ZrTi3O8 (Cm, #8), Cl at the O position (site 1 of 8), 1 in 24 by MACE-MPA-0+D3(BJ) (machine-learned potential) => substitutional energy 2.56 eV
cubic diamond (C), (111)-oriented surface, 12.3 Å film, hydrogen-capped by optB88-vdW => IP 3.62 eV
Ta2O5 (Pmmn, #59), (010)-oriented surface, 6.5 Å film by DFT (PBEsol) => E_vac − E_CBM 3.79 eV; vs experimental value: Ta2O5 (phase not stated): electron affinity 3.3 eV
Pd4AgCuIn2 (Pm) by DFT (PBEsol) => theoretical bandgap 0.00 eV